Simulation summary

We ran r2SCAN+rVV10 on triclinic Ga₆Te₅Se (P1̄) and found that its shear modulus G is 15 GPa and its modulus of elasticity is 37 GPa. When cubic Pb₂Ag₃Ge₃P₆ (I4̄3m) is calculated with DFT (r2SCAN), the bulk modulus B is 68 GPa. When the hexagonal BeNi₂Ta (101̄0) surface (P6₃/mmc) (without spin polarization) is calculated with DFT-PBEsol, the E_surf is 2.78 J m⁻². We ran r2SCAN+rVV10 on rhombohedral GaSiS (R3̄m) and found that its ρ_calc is 3.37 g/cc, its decomposition energy ΔEd (compound minus competing phases) is 27 meV/atom and its cohesive energy per atom is 4.13 eV/atom. When rhombohedral Ti₄MgC₂N₃ (R3̄m) is calculated with DFT (r2SCAN), the ρ_calc is 4.72 g/cc, the decomposition energy ΔEd (compound minus competing phases) is 21 meV/atom and the D(EF) is 0.19 per eV per atom. When tetragonal Ir₂MnW (P4/mmm) is calculated with the RPA on formation and cohesion (on r2SCAN's orbitals) (remark: from α-Mn), the RPA-calculated E_form is -0.36 eV/atom. We ran DFT (r2SCAN) on the (112) surface of KSCN (Pbcm) and found that its ionization potential (IP) is 5.62 eV. When the (103) surface of LiMg6Ni (I4/mmm) (no spin) is calculated with DFT (r2SCAN), the E_surf is 0.89 J m⁻².